DFT-LDA gives a (11-20) slab of alpha-Zr (11.1 Å thick) a D(E) averaged from about 0.2 eV below to about 0.2 eV above EF of 1.163 states/eV per atom. PBE+SOC gives the (100) surface of GeTe in Pnma (6.0 Å film) an ionization energy of 4.1 eV.